Calculated properties

formula	space group	system	method	remark	defect density threshold for 10% suppression of κph at T = 300 K [cm^-3]	defect density threshold for 50% suppression of κph at T = 300 K [cm^-3]
4H-SiC	P63mc	Mo on the Si site, 4H structure, k site of the Si sublattice, charge state 0, 2S = 2, directional average	PBEsol (partly with r2SCAN force constants) + T-matrix and Boltzmann transport	the same calculation in r2SCAN missed its lab check; leaves out scattering by the defect's spin or reorientation; from a small supercell, whose images affect the defect strongly	1.3e+18	4.1e+19